{"formula": "Ru2P2S", "sg": "P21, monoclinic", "xc": "r²SCAN+rVV10", "remark": "the magnetic order is undecided", "net moment [μB per atom]": 0.00}
{"formula": "Sb5B22N22H2Br7F2", "sg": "P1, triclinic", "case": "(001) surface plane", "xc": "r²SCAN+rVV10", "surface energy [J/m²]": 0.13}
{"formula": "NbVMnH", "sg": "C2/m", "xc": "DFT (PBEsol)", "volume [Å³ per atom]": 11.0}
{"formula": "ReTh2Te", "sg": "R-3m, rhombohedral", "xc": "r²SCAN+rVV10", "bulk modulus [GPa]": 89}